Task: estimate the RPBE ΔSCF on r2SCAN+rVV10 geometries result for a Br atom (bonded to H, and to Rh of the surface) of intact adsorbed HBr on pristine rhodium (111) substrate (coverage = 1.01/nm2) (remark: not checked against measurements; at best metastable, as a reacted form is lower).
Answer: core-level Br 3d5/2 binding-energy shift (relative to Br bonded to H in gaseous HBr, after adding the adsorbate-free surface's work function) -1.87 eV

Q: What does r2SCAN ΔSCF on r2SCAN+rVV10 geometries give for a Br atom (bonded to B; accepting 2 H bonds from O; one of 3 alike) of intact adsorbed BBr3 on α-Al2O3 (0001) (hydroxylated, bridging OH: 15.3 nm⁻²) (coverage = 0.73/nm2) (remark: not checked against measurements; a bond of the surface opens)?
A: The core-level Br 3d5/2 binding-energy shift (relative to Br bonded to B in gaseous BBr3) is -3.18 eV, the initial-state part of the Br 3d5/2 shift (relative to Br bonded to B in gaseous BBr3) is -2.13 eV and the final-state (screening) part of the Br 3d5/2 shift (relative to Br bonded to B in gaseous BBr3) is -1.05 eV.

Task: estimate the r2SCAN ΔSCF on r2SCAN+rVV10 geometries result for a Br atom (bonded to 3 Ru of the surface; one of 2 alike) of reacted Br2 (split into 2 × Br (on Ru)) on pristine ruthenium (0001) substrate (coverage = 0.99/nm2) (remark: not checked against measurements; other products may be lower).
Answer: core-level Br 3d5/2 binding-energy shift (relative to Br bonded to Br in gaseous Br2, after adding the adsorbate-free surface's work function) -3.14 eV, initial-state part of the Br 3d5/2 shift (relative to Br bonded to Br in gaseous Br2, after adding the adsorbate-free surface's work function) 0.22 eV and final-state (screening) part of the Br 3d5/2 shift (relative to Br bonded to Br in gaseous Br2, after adding the adsorbate-free surface's work function) -3.36 eV

Task: estimate the HSE06 ΔSCF on r2SCAN+rVV10 geometries result for a Br atom (bonded to Hf of the surface; accepting 2 H bonds from O) of reacted HBr (split into Br (on Hf) and H (on O)) on hydroxylated monoclinic HfO2(-111), with 2.3 terminal OH and 2.3 bridging OH per nm² (coverage 0.76 per nm²) (remark: not checked against measurements; other products may be lower).
Answer: core-level Br 3d5/2 binding-energy shift (relative to Br bonded to H in gaseous HBr) -3.61 eV